First-principles data

compound; space group; system; theory; result
joegoldsteinite (MnCr2S4); -; -; DFT-r2SCAN; "ρ 3.70 g/cc; E_compound − E_competing phases -27 meV atom⁻¹; cohesive energy 4.25 eV/atom"
platinum germanide Pt3Ge; P4/mbm; -; DFT-r2SCAN; "ρ 17.89 g/cc; E_compound − E_competing phases 38 meV atom⁻¹; cohesive energy 5.51 eV/atom; DOS at the Fermi level 0.17 per eV per atom"
Cu2IO6; C2; -; r2SCAN+rVV10; "ρ 6.08 g/cc; E_compound − E_competing phases 38 meV atom⁻¹; cohesive energy 3.45 eV/atom"
strontium calcium antimonide SrCaSb; I4/mmm; non-spin-polarized; DFT-r2SCAN; "ρ 3.99 g/cc; cohesive energy 3.26 eV/atom"
orthorhombic antiperovskite Ba3GeO; -; -; DFT-PBE; "ρ 5.28 g/cc; E_compound − E_competing phases -20 meV atom⁻¹; cohesive energy 3.84 eV/atom"
potassium copper sulfide KCuS; P4/nmm; -; DFT-r2SCAN; "ρ 3.67 g/cc; E_compound − E_competing phases 125 meV atom⁻¹; cohesive energy 3.31 eV/atom"
potassium lithium manganese oxide KLiMn2O5; P1; -; DFT-PBEsol; ρ 3.58 g/cc
Sc2O2S; P-3m1; -; DFT-r2SCAN; "ρ 3.79 g/cc; E_compound − E_competing phases 7 meV atom⁻¹; cohesive energy 6.66 eV/atom"
AgNi(SeO3)2; P21/c; -; DFT-r2SCAN; "ρ 5.69 g/cc; E_compound − E_competing phases 15 meV atom⁻¹; cohesive energy 3.74 eV/atom"
strontium copper scandium telluride SrCuScTe3; Cmcm; -; DFT-r2SCAN; "ρ 5.71 g/cc; E_compound − E_competing phases -6 meV atom⁻¹; cohesive energy 4.06 eV/atom"
C3N3Cl3; C2/c; -; r2SCAN+D4; "ρ 1.96 g/cc; E_compound − E_competing phases 104 meV atom⁻¹"
zirconium titanium iodide Zr2TiI6; P2_1/m; -; r2SCAN+rVV10; "ρ 5.68 g/cc; cohesive energy 3.82 eV/atom"